- the gas-phase protolysis Ta(CH3)(OH)2Cl2 + H2O → Ta(OH)3Cl2 + CH4: CCSD(T)//ωB97X-D3(BJ) (remark: the same calculation in ωB97M-V missed its lab check on activation energies; its basis overbinds saddles with such heavy atoms, so the barrier is probably too low) singlet TS enthalpy relative to isolated reactants (T = 298 K) 16.0 kJ mol⁻¹
- gas-phase protolysis SiH(CH3)3 + CH3C(O)OH → SiH(CH3)2(OC(CH3)(O)) + CH4: CCSD(T)//ωB97X-D3(BJ) (remark: the same calculation in ωB97M-V missed its lab check on activation energies) singlet TS enthalpy relative to isolated reactants (T = 298 K) 161.6 kJ mol⁻¹
- homogeneous gas-phase protolytic reaction between AlH(CH₃)₂ and PH₃ producing Al(CH₃)₂(PH₂) and H₂: CCSD(T)//ωB97X-D3(BJ) (remark: the same calculation in ωB97M-V missed its lab check on activation energies) singlet TS enthalpy relative to isolated reactants (T = 298 K) 67.5 kJ mol⁻¹
- the gas-phase protolysis SiH3N(CH3)2 + (CH3)3CNH2 → SiH2(N(CH3)2)(NHC(CH3)3) + H2: PBE0-D3(BJ)//ωB97X-D3(BJ) (remark: the same calculation in ωB97M-V missed its lab check on activation energies) singlet TS enthalpy relative to isolated reactants (T = 298 K) 119.3 kJ mol⁻¹
- gas-phase ligand exchange Pt(CH3)3Cp + SiH3N(CH3)2 → Pt(N(CH3)2)(CH3)2Cp + SiH3CH3: ωB97M-V//ωB97X-D3(BJ) (remark: not checked against measurements) singlet TS enthalpy relative to isolated reactants (T = 298 K) 180.2 kJ mol⁻¹
- homogeneous gas reaction in which TaH₂I₃ and AlH₃ swap ligands to yield TaH₃I₂ and AlH₂I: CCSD(T)//ωB97X-D3(BJ) (remark: not checked against measurements; the saddle lies below the separated products; its basis overbinds saddles with such heavy atoms, so the barrier is probably too low) singlet TS enthalpy relative to isolated reactants (T = 298 K) -121.7 kJ mol⁻¹
- insertion channel of the gas-phase SiF₂ + Ti(CH₃)Cl₃ reaction leading to Ti(SiF₂CH₃)Cl₃: ωB97M-V//ωB97X-D3(BJ) (remark: this method missed its lab check on activation energies) singlet TS enthalpy relative to isolated reactants (T = 298 K) 11.6 kJ mol⁻¹
- homogeneous gas-phase protolytic reaction between W(CH₃O)₂F₄ and CH₃OH producing W(CH₃O)₃F₃ and HF: r²SCAN-D4//ωB97X-D3(BJ) (remark: the same calculation in ωB97M-V missed its lab check on activation energies) singlet TS enthalpy relative to isolated reactants (T = 298 K) 38.2 kJ mol⁻¹
- the gas-phase protolysis Ti(N(CH3)2)2Cl2 + HCOOH → Ti(N(CH3)2)2(HCOO)Cl + HCl: ωB97M-V//ωB97X-D3(BJ) (remark: this method missed its lab check on activation energies; the saddle lies below the separated products; a lower saddle may exist) singlet TS enthalpy relative to isolated reactants (T = 298 K) 2.6 kJ mol⁻¹
- vapor-phase protonolysis Rh(C5H4Et)(CO)2 + PH₃ → Rh(PH₂)(CO)₂ + C5H5Et, EtCpH: 1-ethylcyclopentadiene: PW6B95-D3(BJ)//ωB97X-D3(BJ) (remark: the same calculation in ωB97M-V missed its lab check on activation energies; the saddle lies below the separated products) singlet TS enthalpy relative to isolated reactants (T = 298 K) 90.3 kJ mol⁻¹
- gas-phase oxidative addition of CH₃CH₂I to Ir(Me-amd)(CO)₂, giving Ir(Me-amd)(C₂H₅)I(CO)₂, Me-amd: N,N'-dimethylacetamidinate: PW6B95-D3(BJ)//ωB97X-D3(BJ) (remark: the same calculation in ωB97M-V missed its lab check on activation energies; backside and radical paths weren't searched) singlet TS enthalpy relative to isolated reactants (T = 298 K) 152.4 kJ mol⁻¹
- Ir(EtCp)(CO)2 + CH₃ → Ir(cyclo[C(CHCH₃)CHCHCHCH])(CO)₂ + CH₄ in the gas phase: PBE0-D3(BJ)//ωB97X-D3(BJ) (remark: the same calculation in ωB97M-V missed its lab check on activation energies) enthalpy barrier at 298 K with respect to the free reactants on the doublet potential energy surface 20.3 kJ mol⁻¹
- protolytic cleavage of a ligand from RhCl(PF₃)₂ by (CH₃)₂NNH₂ yielding Rh(CH₃N(CH₃)NH)(PF₃)₂ and HCl in the gas phase: PBE0-D3(BJ)//ωB97X-D3(BJ) (remark: the same calculation in ωB97M-V missed its lab check on activation energies; the saddle lies below the separated products) singlet TS enthalpy relative to isolated reactants (T = 298 K) -62.0 kJ mol⁻¹
- homogeneous gas-phase silylation step MoO₂I₂ + SiHCl₃ → MoO₂(SiCl₃)I + HI: PW6B95-D3(BJ)//ωB97X-D3(BJ) (remark: not checked against measurements) singlet TS enthalpy relative to isolated reactants (T = 298 K) 158.6 kJ mol⁻¹
- the gas-phase silylation MoBr4 + SiH2Cl2 → Mo(SiHCl2)Br3 + HBr: ωB97M-V//ωB97X-D3(BJ) (ωB97X-V for some structures) (remark: not checked against measurements) ΔH‡(298 K) relative to separated reactants on the triplet surface 136.4 kJ mol⁻¹
- homogeneous gas reaction in which Pt(CH₃)Cl(CO)₂ and Al(CH₃)₃ swap ligands to yield Pt(CH₃)₂(CO)₂ and Al(CH₃)₂Cl: ωB97M-V//ωB97X-D3(BJ) (remark: not checked against measurements) singlet TS enthalpy relative to isolated reactants (T = 298 K) -22.8 kJ mol⁻¹